| Compound | Space group | System | Theory | Remark | Dissolution enthalpy under solute-saturated conditions [eV] | Misfit volume ΔV [Å³ per solute atom] |
|---|---|---|---|---|---|---|
| B2 AuSc | - | single selenium impurity atom | DFT-r2SCAN | it replaces Au | 1.07 | 0.0 |
| Mn6HfGe6 | No. 191 | single sulfur impurity atom | DFT-r2SCAN | it replaces Ge | 1.92 | 3.3 |
| Cr2As | No. 189 | single magnesium impurity atom | DFT-r2SCAN | it replaces Cr | 0.31 | 4.4 |
| Pd2CeSi2 | No. 139 | single calcium impurity atom | DFT-r2SCAN | it replaces Ce | 0.11 | -1.8 |
| gamma-Ga4Cu9 | - | single aluminum impurity atom | DFT-r2SCAN | it replaces Cu | -0.14 | 2.5 |
| delta-tungsten mononitride | No. 187 | single copper impurity atom | DFT-r2SCAN | it replaces W | -0.96 | -1.4 |
| Cr2B | Fddd | dilute O solute on B's site | DFT-r2SCAN | - | 3.92 | 11.8 |
| K2NiF4-type distrontium ruthenate | - | single antimony impurity atom | DFT-r2SCAN | it replaces Ru | 0.36 | 5.8 |